First-principles data

| crystal | symmetry | system | method | remark | defect formation enthalpy ΔHf [eV] |
|---|---|---|---|---|---|
| ordered PtSe1.6Te0.4 | P3m1 | neutral Pt vacancy (V_Pt) (site 1 of 5), 45-atom cell, chemical potentials of the pure elements | PET-MAD-S 1.6 (machine-learned potential) | doubtful: it includes the strain energy of another functional's geometry | 3.44 |
| Y3IrPd2Al3 | P31m | neutral Al antisite on the Y site (Al_Y), 27-atom cell, chemical potentials of the pure elements | PBEsol | - | 0.97 |
| Mg2Pt9Sb | P4/mmm | neutral Mg vacancy (V_Mg), 24-atom cell, chemical potentials of the pure elements | r²SCAN | - | 3.40 |
| ZrSn4S2Se8 | P3m1 | neutral Sn vacancy (V_Sn) (site 3 of 4), 45-atom cell, chemical potentials of the pure elements | LAK | doubtful: it includes the strain energy of another functional's geometry | 5.67 |